Simulation summary

formula	symmetry	system	functional	result
hexagonal Ni3InSn2	P6/mmm	-	GGA-PBEsol	lowest optical phonon at the zone centre (negative if imaginary) 84.27 cm⁻¹
Zr5Se6Te4	P-3m1	+0.5% biaxial strain in the (0001) plane	r2SCAN+rVV10	lattice constant a 3.878 Å; lattice constant c 32.12 Å; density 5.718 g/cm³; mean distance to the nearest neighbour 2.765 Å; shortest distance from Se to its first shell of neighbours 2.681 Å; longest distance from Se to its first shell of neighbours 2.713 Å
Ti3Ni2Zn	P4/mmm	+2.25% shear strain between [001] and [110]	r²SCAN	mean distance to the nearest neighbour 2.577 Å; shortest distance from Ni to its first shell of neighbours 2.551 Å; longest distance from Ni to its first shell of neighbours 3.111 Å
cubic LaCu3O4	Pm-3n	-	GGA-PBEsol	theoretical band gap 0.00 eV
rhombohedral ScFeO3	R-3c	-	GGA-PBEsol	volume 9.4 Å³/atom
monoclinic Sr2Ta2O7	C2/m	-	SCAN+rVV10	mean electron effective mass 0.55 m_e
rhombohedral ScRh4Ga3	R-3m	-	MACE-MPA-0 (machine-learned potential)	elastic constant C44 59.15 GPa; Poisson's ratio (Hill average) 0.338; longitudinal speed of sound in a polycrystal 5.316 km/s; transverse speed of sound in a polycrystal 2.633 km/s; elastic Debye temperature 360.3 K
SnSi7	I-42m	-	CHGNet 0.3.0 (machine-learned potential)	volume 22.2 Å³/atom
rhombohedral Al8PAs5Sb2	R3m	+1% biaxial strain in the (11-20) plane	HSE	lattice constant c 80.94 Å; density 3.676 g/cm³; mean distance to the nearest neighbour 2.480 Å; shortest distance from As to its first shell of neighbours 2.473 Å; longest distance from As to its first shell of neighbours 2.504 Å; strain normal to the (11-20) plane -0.557 %
monoclinic Zr2TiWSi4	Pm	+2.25% biaxial strain in the (001) plane, other dimensions held	r²SCAN	mean distance to the nearest neighbour 2.573 Å; shortest distance from W to its first shell of neighbours 2.617 Å; longest distance from W to its first shell of neighbours 2.867 Å
tetragonal CrPt6Pb	P4/mmm	-	GGA-PBEsol	formation energy -0.13 eV/atom
rhombohedral CO2	R-3c	at 4 GPa	HSE06+D3	theoretical band gap 8.69 eV
Ba2Pd3SiZn4	C222	-	HSE12s	density of states within about 0.2 eV of the Fermi level 0.302 states/eV per atom
Nb6AgAu3	Amm2	-	HSEsol+SOC	density of states within about 0.2 eV of the Fermi level 0.510 states/eV per atom
orthorhombic Os3O6Br5Cl	Fmm2	+1% uniaxial strain along [100]	TM	density of states within about 0.4 eV of the Fermi level 0.674 states/eV per atom
monoclinic Mg2Cd3ZnS6	P2/m	-	HSEsol	theoretical band gap 1.12 eV